r²SCAN run on tetragonal Mg2NbPd3 in P4/mmm, (1 1 0) surface plane, 8.2 Å film finished: mean NN distance = 2.690 angstrom, film thickness measured between the outermost atomic centers = 6.795 angstrom, shortest interatomic distance = 2.652 angstrom
HSE run on rhombohedral magnesium metastannate in R3c, (11-20) surface plane, 7.9 Å film finished: mean NN distance = 1.991 angstrom, film thickness measured between the outermost atomic centers = 7.277 angstrom, shortest interatomic distance = 1.903 angstrom
r²SCAN run on Ba3LaO4 in C2/m, (010) surface, 5.7 Å film finished: mean NN distance = 2.392 angstrom, film thickness measured between the outermost atomic centers = 5.535 angstrom, shortest interatomic distance = 2.226 angstrom
r²SCAN run on orthorhombic BaCuGa2 in Cmcm, (0 0 1) surface plane, 7.1 Å film finished: mean NN distance = 2.638 angstrom, film thickness measured between the outermost atomic centers = 5.680 angstrom, shortest interatomic distance = 2.390 angstrom
GGA-PBEsol run on hexagonal Co3Ni in P6_3/mmc, (10-10) surface plane, 8.5 Å film finished: mean NN distance = 2.392 angstrom, film thickness measured between the outermost atomic centers = 6.929 angstrom, shortest interatomic distance = 2.358 angstrom
r²SCAN run on tetragonal BaCo2B2 in I4/mmm, (1 0 0) surface plane, 12.6 Å film finished: mean NN distance = 2.177 angstrom, film thickness measured between the outermost atomic centers = 11.41 angstrom, shortest interatomic distance = 1.876 angstrom
r²SCAN run on monoclinic La5Ga2 in C2/c, (1 0 0) surface plane, 8.0 Å film finished: mean NN distance = 3.089 angstrom, film thickness measured between the outermost atomic centers = 6.917 angstrom, shortest interatomic distance = 3.047 angstrom
r²SCAN run on orthorhombic Ag7Cu3 in Amm2, (0 1 0) surface plane, 7.9 Å film finished: mean NN distance = 2.636 angstrom, film thickness measured between the outermost atomic centers = 6.312 angstrom, shortest interatomic distance = 2.415 angstrom
GGA-PBEsol run on MnFeAl2, (110) thin film, about 8 Å thick, with V for the outermost Al (remark: doubtful) finished: mean NN distance = 2.389 angstrom, thickness excluding van der Waals radii = 6.226 angstrom, distance from a substituted site to the nearest host atom in the film = 2.281 angstrom
HSE run on monoclinic Al5P4As in Cm, (0 1 0) surface plane, 3.9 Å film finished: mean NN distance = 2.297 angstrom, film thickness measured between the outermost atomic centers = 2.658 angstrom, shortest interatomic distance = 2.283 angstrom
r²SCAN run on MgAg8In2 in C2/m, (100) surface, 13.9 Å film finished: mean NN distance = 2.863 angstrom, film thickness measured between the outermost atomic centers = 13.63 angstrom, shortest interatomic distance = 2.840 angstrom
HSE run on Sr2CeO4 in Pbam, (010) surface, 5.1 Å film finished: mean NN distance = 2.243 angstrom, film thickness measured between the outermost atomic centers = 3.631 angstrom, shortest interatomic distance = 2.148 angstrom
GGA-PBEsol run on rhombohedral Co3Zn in R-3m, (11-20) surface plane, 6.3 Å film finished: mean NN distance = 2.371 angstrom, film thickness measured between the outermost atomic centers = 5.335 angstrom, shortest interatomic distance = 2.320 angstrom
r²SCAN run on orthorhombic LaAuZn2 in Cmcm, (0 0 1) surface plane, 10.1 Å film finished: mean NN distance = 2.711 angstrom, film thickness measured between the outermost atomic centers = 9.069 angstrom, shortest interatomic distance = 2.507 angstrom
HSE run on AlSiCN in P3m1, (11-20) surface, 6.2 Å film finished: mean NN distance = 1.773 angstrom, film thickness measured between the outermost atomic centers = 4.692 angstrom, shortest interatomic distance = 1.672 angstrom
GGA-PBEsol run on triclinic Sn2HgBi2 in P-1, (0 0 1) surface plane, 11.5 Å film finished: mean NN distance = 3.005 angstrom, film thickness measured between the outermost atomic centers = 10.18 angstrom, shortest interatomic distance = 2.936 angstrom
HSE run on orthorhombic Sr2PdO4 in Pbam, (0 1 0) surface plane, 4.9 Å film finished: mean NN distance = 2.098 angstrom, film thickness measured between the outermost atomic centers = 3.593 angstrom, shortest interatomic distance = 2.017 angstrom
HSE06+D3 run on ZrSe2 in R-3m, sheet, 4 layers finished: mean NN distance = 2.684 angstrom, thickness excluding van der Waals radii = 22.68 angstrom, mean layer spacing = 6.518 angstrom
HSE run on tetragonal Sr4CaO5 in I4/m, (1 1 0) surface plane, 5.6 Å film finished: mean NN distance = 2.360 angstrom, film thickness measured between the outermost atomic centers = 4.266 angstrom, shortest interatomic distance = 2.337 angstrom
r²SCAN run on orthorhombic YPt2Ge in Pnma, (1 1 0) surface plane, 7.6 Å film finished: mean NN distance = 2.544 angstrom, film thickness measured between the outermost atomic centers = 6.648 angstrom, shortest interatomic distance = 2.415 angstrom
r²SCAN run on tetragonal YFe2BSi in I4mm, (1 0 0) surface plane, 5.6 Å film finished: mean NN distance = 2.253 angstrom, film thickness measured between the outermost atomic centers = 3.995 angstrom, shortest interatomic distance = 2.064 angstrom
r²SCAN run on monoclinic Sc2FeSi2 in C2/m, (0 1 0) surface plane, 3.9 Å film finished: mean NN distance = 2.376 angstrom, film thickness measured between the outermost atomic centers = 2.612 angstrom, shortest interatomic distance = 2.225 angstrom
r²SCAN run on trigonal La3Bi2S in P-3m1, (11-20) surface plane, 8.9 Å film finished: mean NN distance = 3.051 angstrom, film thickness measured between the outermost atomic centers = 7.291 angstrom, shortest interatomic distance = 2.873 angstrom
GGA-PBEsol run on Ta6W5Mo in Immm, (010) surface, 20.4 Å film finished: mean NN distance = 2.752 angstrom, film thickness measured between the outermost atomic centers = 18.05 angstrom, shortest interatomic distance = 2.721 angstrom
r²SCAN run on monoclinic RuNiGeSi in P2_1, (0 0 1) surface plane, 4.6 Å film finished: mean NN distance = 2.351 angstrom, film thickness measured between the outermost atomic centers = 2.956 angstrom, shortest interatomic distance = 2.286 angstrom
GGA-PBEsol run on hexagonal iron germanide, (10-11) surface plane, 10.6 Å film finished: mean NN distance = 2.375 angstrom, film thickness measured between the outermost atomic centers = 10.72 angstrom, shortest interatomic distance = 2.317 angstrom
GGA-PBEsol run on Ru2Co2NiAl5, (11-20) thin film, about 8 Å thick (on the ordered crystal's own axes), with Si for the outermost Al finished: mean NN distance = 2.432 angstrom, thickness excluding van der Waals radii = 6.122 angstrom, distance from a substituted site to the nearest host atom in the film = 2.401 angstrom
r²SCAN run on RhPdBi4 in P4/mmm, (101) surface, 3.9 Å film finished: mean NN distance = 2.857 angstrom, film thickness measured between the outermost atomic centers = 1.858 angstrom, shortest interatomic distance = 2.824 angstrom
GGA-PBEsol run on CoNi5 in P-6m2, (11-20) surface, 7.3 Å film finished: mean NN distance = 2.361 angstrom, film thickness measured between the outermost atomic centers = 5.952 angstrom, shortest interatomic distance = 2.337 angstrom
r²SCAN run on tetragonal CuGeP2 in I-42d, (1 1 0) surface plane, 5.6 Å film finished: mean NN distance = 2.245 angstrom, film thickness measured between the outermost atomic centers = 4.125 angstrom, shortest interatomic distance = 2.211 angstrom
r²SCAN run on rhombohedral aluminum in R-3m, (11-20) surface plane, 11.4 Å film finished: mean NN distance = 2.752 angstrom, film thickness measured between the outermost atomic centers = 9.800 angstrom, shortest interatomic distance = 2.702 angstrom
r²SCAN run on tetragonal Ti5AlSn2 in I4/mcm, (1 0 0) surface plane, 10.5 Å film finished: mean NN distance = 2.688 angstrom, film thickness measured between the outermost atomic centers = 9.080 angstrom, shortest interatomic distance = 2.590 angstrom